First-principles data

With HISS, we obtain for the (010) surface of BaMgO2 [Pnma] (8.7 Å film) an electron affinity of 1.15 eV.
Calculations on a Pt2AuAg3(0001) slab [P-3m1] (film 21.2 angstroms in thickness) with DFT-r2SCAN yield a work function of 4.84 eV.
Calculations on Y3Fe2B2N3 [I4/mmm] with DFT-r2SCAN yield a lattice constant a of 3.440 Å and a lattice constant c of 20.56 Å.
Calculations on an Y4SnTe4(010) slab [C2/m] (film 8.6 angstroms in thickness) with SCAN+rVV10 yield an electron affinity of 3.81 eV.
With HISS, we obtain for a hydrogen-on-oxygen substitution (next to 2 Cu) in Sr2CuO3 (distrontium copper trioxide) [Immm] (6.67% H doping) a density of states within about 0.4 eV of the Fermi level of 0.022 states/eV per atom.
Calculations on a LaTaSi3(11-20) slab [P6_3/mmc] (film 9.3 angstroms in thickness) with DFT-PBEsol yield a work function of 4.39 eV.
With SCAN+rVV10, we obtain for a neutral aluminum vacancy in TiPt2Al [P4/mmm] (32-atom supercell) a density of states within about 0.4 eV of the Fermi level of 0.620 states/eV per atom.
With DD-PBE0, we obtain for Br substituting for Cl in BaH2O7Cl2 [C2/c] (1 in 4) a computed widest gap near the Fermi level of 8.831 eV and a computed gap between filled and empty levels of 8.831 eV.
Calculations on a Ni8N(111) slab [Fm-3m] (film 4.1 angstroms in thickness) with PBEsol+DMFT yield a largest lasting moment of a d shell in the paramagnet of 0.655 μB, a largest instantaneous moment of a d shell of 1.059 μB and a mass enhancement of the quasiparticles of 2.780.
Calculations on the (10-10) surface of Fe6Co5Ni [P-3m1] (6.9 Å film) with DFT-HSE06 yield a density of states within about 0.2 eV of the Fermi level of 0.171 states/eV per atom and a spin polarisation near the Fermi level of 39.71 %.
With DFT-r2SCAN, we obtain for an arsenic-on-germanium substitution (9-fold site) in LaNi6Ge4 [P-6m2] (site fraction 1/12) a lattice constant a of 6.787 Å, a lattice constant c of 3.858 Å, a mean distance from the doped site to its 9 nearest neighbours of 2.412 Å and a change in volume per atom of 0.058 %.
Calculations on CaMgFe6O10 [Amm2] with DFT-r2SCAN yield a computed band gap of 0.00 eV.
Calculations on Ag2Au7Cu [Pm] with PET-OMat-S (machine-learned potential) yield a volume of 17.4 Å³/atom.
With PET-MAD-S 1.6 (machine-learned potential), we obtain for Rh2Sn3 [P6_3/mmc] a formation energy of -0.40 eV/atom.
Calculations on In3Ga9Al12GeAs23 [Cm] with DFT-HSE06 (remark: doubtful) yield a computed widest gap near the Fermi level of 1.331 eV.
Calculations on a neutral Mo-on-W antisite (next to 4 Mo and 4 W) in W3Mo [Fm-3m] (32-atom cell, Mo-rich) with DFT-HSE06 (remark: doubtful: it includes the strain energy of another functional's geometry) yield a formation energy of 0.04 eV.
Calculations on a selenium-on-tellurium substitution in Y6FeTe2 [P-62m] (site fraction 1/6) with DFT-PBEsol yield a density of states within about 0.4 eV of the Fermi level of 1.044 states/eV per atom, a spin polarisation near the Fermi level of -0.43 %, a net spin moment of the cell of 1.256 μB and a largest spin moment on one atom of 1.005 μB.
Calculations on a neutral iridium vacancy (next to 8 Hf, 4 Ir and 2 Rh) in Hf6Ir5Rh [P-1] (supercell size: 24 atoms, reference: pure elements) with DFT-PBEsol yield a formation energy of 2.30 eV.
Calculations on Al substituting for Fe (site 1 of 4) in Fe9CoPt2 [P4/mmm] (1 in 18) with DFT-PBEsol yield a substitution energy of -1.31 eV.
With DFT-r2SCAN, we obtain for CoPd5HfGe4 [Amm2] a density of 10.40 g/cm³, a mean distance to the nearest neighbour of 2.453 Å, a lattice constant a of 3.716 Å, a lattice constant b of 7.338 Å, a lattice constant c of 12.41 Å and a mean distance from Co to its 11 nearest neighbours of 2.721 Å.
With DFT-PBEsol, we obtain for SrPbSTe [R3m] a volume of 30.4 Å³/atom.
Calculations on Sc2Y2As2BiSb [Pm] with DFT-PBEsol yield a volume of 24.4 Å³/atom.
Calculations on a ScZr5N6(010) slab [C2/m] (film 9.6 angstroms in thickness) with HISS yield a computed band gap of 0.00 eV.
Calculations on a gallium-on-tin substitution in NpIrSn [P-62m] (16.7% Ga doping) with DFT-PBEsol yield a density of states within about 0.4 eV of the Fermi level of 2.114 states/eV per atom, a spin polarisation near the Fermi level of 78.66 %, a net spin moment of the cell of 19.86 μB and a largest spin moment on one atom of 3.182 μB.